Relaxed structures from a DFT study of RuSi (Pm-3m); in tension along [211]

They can include metastable forms, forms that only their symmetry keeps from distorting, and reference structures, such as a clean host or a free molecule. Many lattices were held, and may come from another functional.

The crystal (RuSi), relaxed in r2SCAN with its tensile strain held at 1% and its other strains free:
{"group": "C2/m", "cell": {"a": 4.131, "b": 4.109, "c": 2.922, "beta": 90.86}, "sites": [["Ru", "2a", 0, 0, 0], ["Si", "2d", 0, 0.5, 0.5]]}

The crystal (RuSi), relaxed in r2SCAN with its tensile strain held at 2.5% and its other strains free:
{"group": "C2/m", "cell": {"a": 4.149, "b": 4.095, "c": 2.938, "beta": 92.07}, "sites": [["Ru", "2a", 0, 0, 0], ["Si", "2d", 0, 0.5, 0.5]]}

The crystal (RuSi), relaxed in r2SCAN with its tensile strain held at 5% and its other strains free:
{"group": "C2/m", "cell": {"a": 4.186, "b": 4.07, "c": 2.965, "beta": 93.98}, "sites": [["Ru", "2a", 0, 0, 0], ["Si", "2d", 0, 0.5, 0.5]]}

The crystal (RuSi), relaxed in r2SCAN with its tensile strain held at 7.5% and its other strains free:
{"group": "C2/m", "cell": {"a": 4.236, "b": 4.041, "c": 2.993, "beta": 95.74}, "sites": [["Ru", "2a", 0, 0, 0], ["Si", "2d", 0, 0.5, 0.5]]}

The crystal (RuSi), relaxed in r2SCAN with its tensile strain held at 10% and its other strains free:
{"group": "C2/m", "cell": {"a": 4.291, "b": 4.012, "c": 3.021, "beta": 97.43}, "sites": [["Ru", "2a", 0, 0, 0], ["Si", "2d", 0, 0.5, 0.5]]}

The crystal (RuSi), relaxed in r2SCAN with its tensile strain held at 12.5% and its other strains free:
{"group": "C2/m", "cell": {"a": 4.35, "b": 3.98, "c": 3.049, "beta": 99.04}, "sites": [["Ru", "2a", 0, 0, 0], ["Si", "2d", 0, 0.5, 0.5]]}

The crystal (RuSi), relaxed in r2SCAN with its tensile strain held at 15% and its other strains free:
{"group": "C2/m", "cell": {"a": 4.411, "b": 3.946, "c": 3.078, "beta": 100.58}, "sites": [["Ru", "2a", 0, 0, 0], ["Si", "2d", 0, 0.5, 0.5]]}

The crystal (RuSi), relaxed in r2SCAN with its tensile strain held at 17.5% and its other strains free:
{"group": "C2/m", "cell": {"a": 4.472, "b": 3.92, "c": 3.107, "beta": 102.13}, "sites": [["Ru", "2a", 0, 0, 0], ["Si", "2d", 0, 0.5, 0.5]]}

The crystal (RuSi), relaxed in r2SCAN with its tensile strain held at 22.5% and its other strains free:
{"group": "C2/m", "cell": {"a": 4.607, "b": 3.859, "c": 3.164, "beta": 105.05}, "sites": [["Ru", "2a", 0, 0, 0], ["Si", "2d", 0, 0.5, 0.5]]}

The crystal (RuSi), relaxed in r2SCAN with its tensile strain held at 25% and its other strains free:
{"group": "C2/m", "cell": {"a": 4.676, "b": 3.828, "c": 3.194, "beta": 106.44}, "sites": [["Ru", "2a", 0, 0, 0], ["Si", "2d", 0, 0.5, 0.5]]}

The crystal (RuSi), relaxed in r2SCAN with its tensile strain held at 27.5% and its other strains free:
{"group": "C2/m", "cell": {"a": 4.742, "b": 3.798, "c": 3.225, "beta": 107.78}, "sites": [["Ru", "2a", 0, 0, 0], ["Si", "2d", 0, 0.5, 0.5]]}

The crystal (RuSi), relaxed in r2SCAN with its tensile strain held at 20% and its other strains free:
{"group": "C2/m", "cell": {"a": 4.54, "b": 3.888, "c": 3.135, "beta": 103.61}, "sites": [["Ru", "2a", 0, 0, 0], ["Si", "2d", 0, 0.5, 0.5]]}

The crystal (RuSi), relaxed in PBEsol with its tensile strain held at 1% and its other strains free:
{"group": "C2/m", "cell": {"a": 4.128, "b": 4.106, "c": 2.92, "beta": 90.85}, "sites": [["Ru", "2a", 0, 0, 0], ["Si", "2d", 0, 0.5, 0.5]]}

The crystal (RuSi), relaxed in PBEsol with its tensile strain held at 2.5% and its other strains free:
{"group": "C2/m", "cell": {"a": 4.146, "b": 4.092, "c": 2.936, "beta": 92.06}, "sites": [["Ru", "2a", 0, 0, 0], ["Si", "2d", 0, 0.5, 0.5]]}

The crystal (RuSi), relaxed in PBEsol with its tensile strain held at 5% and its other strains free:
{"group": "C2/m", "cell": {"a": 4.185, "b": 4.064, "c": 2.963, "beta": 93.95}, "sites": [["Ru", "2a", 0, 0, 0], ["Si", "2d", 0, 0.5, 0.5]]}

The crystal (RuSi), relaxed in PBEsol with its tensile strain held at 7.5% and its other strains free:
{"group": "C2/m", "cell": {"a": 4.234, "b": 4.034, "c": 2.991, "beta": 95.71}, "sites": [["Ru", "2a", 0, 0, 0], ["Si", "2d", 0, 0.5, 0.5]]}

The crystal (RuSi), relaxed in PBEsol with its tensile strain held at 10% and its other strains free:
{"group": "C2/m", "cell": {"a": 4.289, "b": 4.003, "c": 3.018, "beta": 97.41}, "sites": [["Ru", "2a", 0, 0, 0], ["Si", "2d", 0, 0.5, 0.5]]}

The crystal (RuSi), relaxed in PBEsol with its tensile strain held at 12.5% and its other strains free:
{"group": "C2/m", "cell": {"a": 4.348, "b": 3.971, "c": 3.047, "beta": 99.03}, "sites": [["Ru", "2a", 0, 0, 0], ["Si", "2d", 0, 0.5, 0.5]]}

The crystal (RuSi), relaxed in PBEsol with its tensile strain held at 15% and its other strains free:
{"group": "C2/m", "cell": {"a": 4.409, "b": 3.937, "c": 3.076, "beta": 100.58}, "sites": [["Ru", "2a", 0, 0, 0], ["Si", "2d", 0, 0.5, 0.5]]}

The crystal (RuSi), relaxed in PBEsol with its tensile strain held at 17.5% and its other strains free:
{"group": "C2/m", "cell": {"a": 4.469, "b": 3.91, "c": 3.105, "beta": 102.12}, "sites": [["Ru", "2a", 0, 0, 0], ["Si", "2d", 0, 0.5, 0.5]]}

The crystal (RuSi), relaxed in PBEsol with its tensile strain held at 20% and its other strains free:
{"group": "C2/m", "cell": {"a": 4.536, "b": 3.873, "c": 3.134, "beta": 103.59}, "sites": [["Ru", "2c", 0, 0, 0.5], ["Si", "2b", 0, 0.5, 0]]}

The crystal (RuSi), relaxed in PBEsol with its tensile strain held at 25% and its other strains free:
{"group": "C2/m", "cell": {"a": 4.665, "b": 3.813, "c": 3.195, "beta": 106.4}, "sites": [["Ru", "2c", 0, 0, 0.5], ["Si", "2b", 0, 0.5, 0]]}

The crystal (RuSi), relaxed in PBEsol with its tensile strain held at 27.5% and its other strains free:
{"group": "C2/m", "cell": {"a": 4.726, "b": 3.78, "c": 3.23, "beta": 107.7}, "sites": [["Ru", "2c", 0, 0, 0.5], ["Si", "2b", 0, 0.5, 0]]}

The crystal (RuSi), relaxed in PBEsol with its tensile strain held at 30% and its other strains free:
{"group": "C2/m", "cell": {"a": 4.756, "b": 3.732, "c": 3.289, "beta": 108.66}, "sites": [["Ru", "2c", 0, 0, 0.5], ["Si", "2b", 0, 0.5, 0]]}

The crystal (RuSi), relaxed in PBEsol with its tensile strain held at 22.5% and its other strains free:
{"group": "C2/m", "cell": {"a": 4.6, "b": 3.845, "c": 3.164, "beta": 105.02}, "sites": [["Ru", "2c", 0, 0, 0.5], ["Si", "2b", 0, 0.5, 0]]}

The crystal (RuSi), relaxed in RPBE with its tensile strain held at 1% and its other strains free:
{"group": "C2/m", "cell": {"a": 4.181, "b": 4.159, "c": 2.957, "beta": 90.87}, "sites": [["Ru", "2a", 0, 0, 0], ["Si", "2d", 0, 0.5, 0.5]]}

The crystal (RuSi), relaxed in RPBE with its tensile strain held at 2.5% and its other strains free:
{"group": "C2/m", "cell": {"a": 4.199, "b": 4.144, "c": 2.972, "beta": 92.1}, "sites": [["Ru", "2a", 0, 0, 0], ["Si", "2d", 0, 0.5, 0.5]]}

The crystal (RuSi), relaxed in RPBE with its tensile strain held at 5% and its other strains free:
{"group": "C2/m", "cell": {"a": 4.24, "b": 4.116, "c": 2.998, "beta": 94.02}, "sites": [["Ru", "2a", 0, 0, 0], ["Si", "2d", 0, 0.5, 0.5]]}

The crystal (RuSi), relaxed in RPBE with its tensile strain held at 7.5% and its other strains free:
{"group": "C2/m", "cell": {"a": 4.291, "b": 4.087, "c": 3.026, "beta": 95.8}, "sites": [["Ru", "2a", 0, 0, 0], ["Si", "2d", 0, 0.5, 0.5]]}

The crystal (RuSi), relaxed in RPBE with its tensile strain held at 10% and its other strains free:
{"group": "C2/m", "cell": {"a": 4.349, "b": 4.055, "c": 3.052, "beta": 97.5}, "sites": [["Ru", "2a", 0, 0, 0], ["Si", "2d", 0, 0.5, 0.5]]}

The crystal (RuSi), relaxed in RPBE with its tensile strain held at 12.5% and its other strains free:
{"group": "C2/m", "cell": {"a": 4.41, "b": 4.023, "c": 3.08, "beta": 99.14}, "sites": [["Ru", "2a", 0, 0, 0], ["Si", "2d", 0, 0.5, 0.5]]}

The crystal (RuSi), relaxed in RPBE with its tensile strain held at 15% and its other strains free:
{"group": "C2/m", "cell": {"a": 4.473, "b": 3.989, "c": 3.109, "beta": 100.69}, "sites": [["Ru", "2a", 0, 0, 0], ["Si", "2d", 0, 0.5, 0.5]]}

The crystal (RuSi), relaxed in RPBE with its tensile strain held at 17.5% and its other strains free:
{"group": "C2/m", "cell": {"a": 4.535, "b": 3.961, "c": 3.138, "beta": 102.23}, "sites": [["Ru", "2a", 0, 0, 0], ["Si", "2d", 0, 0.5, 0.5]]}

The crystal (RuSi), relaxed in RPBE with its tensile strain held at 20% and its other strains free:
{"group": "C2/m", "cell": {"a": 4.604, "b": 3.927, "c": 3.166, "beta": 103.7}, "sites": [["Ru", "2a", 0, 0, 0], ["Si", "2d", 0, 0.5, 0.5]]}

The crystal (RuSi), relaxed in RPBE with its tensile strain held at 25% and its other strains free:
{"group": "C2/m", "cell": {"a": 4.742, "b": 3.866, "c": 3.225, "beta": 106.52}, "sites": [["Ru", "2a", 0, 0, 0], ["Si", "2d", 0, 0.5, 0.5]]}

The crystal (RuSi), relaxed in RPBE with its tensile strain held at 27.5% and its other strains free:
{"group": "C2/m", "cell": {"a": 4.806, "b": 3.838, "c": 3.258, "beta": 107.87}, "sites": [["Ru", "2a", 0, 0, 0], ["Si", "2d", 0, 0.5, 0.5]]}

The crystal (RuSi), relaxed in RPBE with its tensile strain held at 30% and its other strains free:
{"group": "C2/m", "cell": {"a": 4.868, "b": 3.804, "c": 3.295, "beta": 109.12}, "sites": [["Ru", "2a", 0, 0, 0], ["Si", "2d", 0, 0.5, 0.5]]}

The crystal (RuSi), relaxed in RPBE with its tensile strain held at 32.5% and its other strains free:
{"group": "C2/m", "cell": {"a": 4.821, "b": 3.721, "c": 3.411, "beta": 109.35}, "sites": [["Ru", "2a", 0, 0, 0], ["Si", "2d", 0, 0.5, 0.5]]}

The crystal (RuSi), relaxed in RPBE with its tensile strain held at 22.5% and its other strains free:
{"group": "C2/m", "cell": {"a": 4.67, "b": 3.899, "c": 3.196, "beta": 105.15}, "sites": [["Ru", "2a", 0, 0, 0], ["Si", "2d", 0, 0.5, 0.5]]}
